Simulation summary

Al3LaSi in I4mm by AM05 => D(E) averaged from about 0.4 eV below to about 0.4 eV above EF 0.462 states/eV per atom
AlGa3La in I4mm, neutral Al interstitial, 25-site supercell by HSE12s => D(E) averaged from about 0.4 eV below to about 0.4 eV above EF 0.375 states/eV per atom
Ti in R-3m, (11-20) facet, 4.3-Å-thick slab by HSE (remark: doubtful: it includes the strain energy of another functional's geometry) => E_surf 2.01 J/m² [expt.: Ti (P63/mmc): mean surface energy = 1.7 J/m²]
Pt3Zn2, slab cut parallel to the (0001) plane, t_film ≈ 11 Å, surface ∥ parent {111}_cubic by HSE => calculated band gap 0.00 eV
Al3CuY2 in P3m1, (11-20) facet, 6.6-Å-thick slab by HSE => calculated band gap 0.00 eV
Pb7F12Br2 in P-6, Sn substituting for Pb (4-fold site), 1 in 14 by GGA-PBEsol => energy of substitution 0.24 eV
Nb8Co in I4/mmm, (100) surface, 14.4 Å film by HSE (remark: doubtful) => vacuum work function 3.72 eV
PdV2 in Fd-3m, neutral Pd vacancy defect, 24-atom cell, V-rich growth conditions by N12 (remark: doubtful: it includes the strain energy of another functional's geometry) => formation enthalpy 4.02 eV
AsAu2Pd10Sb in I4/mmm by SevenNet-l3i5 (machine-learned potential) => incompressibility 136 GPa
C3HfTaV in P3m1, neutral Ta-on-vanadium antisite, 24-atom supercell, referenced to the pure elements by GGA-PBEsol => formation enthalpy -0.39 eV
Hf2Se10Ti2V in C2/m, 2D sheet, thickness 1 layer by HSE06+D3(BJ) => max. atomic spin moment ms 1.779 Bohr magnetons
AuC2Cs in P4/mmm by r²SCAN => formation energy per atom 0.06 eV atom⁻¹